ordered In0.5Al1.5BP3 (P1), Sn_In defect, substitution level 1/4
functional: PBEsol
substitution energy: 0.8 eV

Cu3Au-type Pt3V, Sr_V defect, substitution level 1/8
functional: MACE-MPA-0 (machine-learned potential)
substitution energy: 0.7 eV

Hg5CdS2Te4 (P3m1), P_Te defect (site 3 of 4), substitution level 1/12
functional: vdW-DF2
substitution energy: 0.9 eV

cesium rubidium gold arsenide CsRb2Au3As2 (R-3m), Ag_Au defect, substitution level 1/12
functional: HSE06
remark: doubtful: it includes the strain energy of another functional's geometry
substitution energy: 0.3 eV

L12 AlPt3, Mo_Al defect, substitution level 1/8
functional: PBEsol
remark: doubtful
substitution energy: 1.4 eV

ordered In0.5Ga0.5Se (Pmm2), Cd_Ga defect (site 2 of 2), substitution level 1/8
functional: r²SCAN+rVV10
remark: doubtful: it includes the strain energy of another functional's geometry
substitution energy: 0.9 eV

Be2Hf intermetallic (P6/mmm), Nb_Hf defect, substitution level 1/12
functional: HSE06
substitution energy: -0.1 eV

ordered Ge0.75Si0.25 (R-3), Mn_Si defect, substitution level 1/16
functional: SevenNet-l3i5 (machine-learned potential)
substitution energy: 1.0 eV

ordered In0.25Ga0.75P0.75As0.25 (Amm2), Ge_Ga defect (next to 1 As and 3 P), substitution level 1/12
functional: PBEsol
remark: doubtful
substitution energy: 1.3 eV

Zr3Ir intermetallic (C2), Cu_Ir defect, substitution level 1/8
functional: PET-OMat-S (machine-learned potential)
substitution energy: 1.9 eV

silver bismuth telluride AgBiTe2 (R-3m), P_Te defect, substitution level 1/14
functional: PBEsol
substitution energy: 0.9 eV

D019 Ti3In (P63/mmc), Sn substituting for Ti, 1 in 18
functional: PBEsol
substitution energy: -0.1 eV

Sr2Au3AgAl4 (C222), Cd substituting for Al (site 3 of 3), 1 in 12
functional: r²SCAN+SOC
remark: doubtful: it includes the strain energy of another functional's geometry
substitution energy: 0.4 eV

2H-CuAlO2 (P63/mmc), Co substituting for Cu, 1 in 8
functional: HSE06
substitution energy: 0.0 eV

molybdenum iron boride Mo2FeB2 (P4/mbm), C_B defect, substitution level 1/12
functional: HSE06
remark: doubtful: it includes the strain energy of another functional's geometry
substitution energy: 2.0 eV

stannite SnZnAg2Te4, Cd_Zn defect, substitution level 1/4
functional: PBEsol
substitution energy: 0.0 eV